[r2SCANh] Li3SbS4 in I-42m: calculated least direct gap = 3.40 eV, density = 2.59 g/cm³
[a learned potential, which relaxed it where DFT didn't] intermetallic Cs2Ni3Sn5Bi2 in P6/mmm: volume, as a learned potential alone relaxes it = 29.81 Å³ per atom, formation energy, as a learned potential alone relaxes it = -0.282 eV per atom, energy above rivals, as a learned potential alone relaxes it = 58 meV per atom
[r2SCAN+U] MoSbO4 in I41md: largest altermagnetic splitting = 0.47 eV, mean altermagnetic splitting = 0.076 eV, lead of the best altermagnetic order over the best other = 16.4 meV per magnetic atom
[DFT (r2SCAN)] C15 SrRh2: density = 8.56 g/cm³, energy above competing phases = -57 meV/atom, cohesive energy = 4.50 eV/atom, states at Fermi level = 0.78 per eV per atom; vs expt.: density = 8.605 g/cm³ (Cu2Mg type (C15))